a Si dangling bond (backed by two O and one Si) with added Cl near the interface of SiO2 on Si(001) (model 2), 0.9 Å into the amorphous SiO2 from interface 1 by HSE06 hybrid DFT (remark: one site in one model; shallow levels aren't counted; a lower structure may be missing) → stable charge across the gap of Si 0.00 e
Si dangling bond (backed by two Si and one O) with added OH near the interface of HfO2/SiO2 on Si(001), 0.5 Å from the bottom SiO2/Si(001) interface (interface 4), on the Si side by HSE06 hybrid DFT (remark: one site in one model; shallow levels aren't counted; a lower structure may be missing) → stable charge across the gap of Si 0.00 e
a Si vacancy with added 4 H near the interface of Si3N4 on Si(001), 1.2 Å into the Si from interface 1 by TASK (remark: one site in one model; shallow levels aren't counted) → stable charge across the gap of Si 0.00 e
O vacancy near an interface of the ZrO2/SiO2/Si(001) stack, a-ZrO2 region, 4.7 Å from interface 3 (second interface of SiO2 with ZrO2), 3-fold coordinated to Zr by HSE06 hybrid DFT (remark: one site in one model; shallow levels aren't counted; the defect moves or rebonds away from this site; a lower structure may be missing) → stable charge across the gap of Si 2 e
near-interface O vacancy in Si2N2O/Si(001), at a depth of 2.7 Å in amorphous Si2N2O from interface 1, 2-fold coordinated by Si by HSE06 hybrid DFT (remark: one site in one model; shallow levels aren't counted; the defect moves or rebonds away from this site) → stable charge across the gap of Si 0.00 e
Si on Hf's site near the interface of HfO2 on Si(001), d = 6.2 Å into a-HfO2 from interface #1, Si(001) (upper face)/HfO2, site CN = 6 (to O) by TASK (remark: one site in one model; shallow levels aren't counted) → stable charge across the gap of Si 0.00 e
O vacancy near an interface of the Hf0.5Zr0.5O2/SiO2/Si(001) stack, 2.1 Å into the amorphous SiO2 from interface 2, the first interface of SiO2 with Hf0.5Zr0.5O2, at a site bonded to 2 Si by TASK (remark: one site in one model; shallow levels aren't counted) → stable charge across the gap of Si 0.00 e